Simulation summary

Within SevenNet-0 (machine-learned potential), HfNa$_{8}$O$_{6}$ (space group #148) is found to have an elastic stiffness c44 of 42.06 GPa, a highest phonon frequency at q = 0 for the cell used in the calculation of 561.1 cm⁻¹, a ν (Hill average) of 0.306, an aggregate compressional wave velocity V$_{P}$ of 5.028 km/s, an isotropic aggregate V$_{S}$ of 2.657 km/s and a Θ$_{D}$ (elastic) of 374.7 K.